Calculated properties

CaFeC (P4/nmm), (101) face, film thickness 12.6 Å by hybrid DFT (HSE06) -> density of states within about 0.2 eV of the Fermi level 0.316 states/eV per atom